{"compound": "InSb", "space_group": "Cmcm", "system": "Zn substituting for In (next to 6 Sb), 1 in 12", "method": "WC", "remark": "doubtful: it includes the strain energy of another functional's geometry", "ΔE_sub [eV]": 0.70}
{"compound": "Zn₅S₃Se₂", "space_group": "I4̄m2", "system": "Bi substitutional on Zn (BiZn) (next to 4 S), 1 of 25 replaced", "method": "r2SCAN+D3(BJ)-ATM", "remark": "doubtful: it includes the strain energy of another functional's geometry", "ΔE_sub [eV]": 3.56}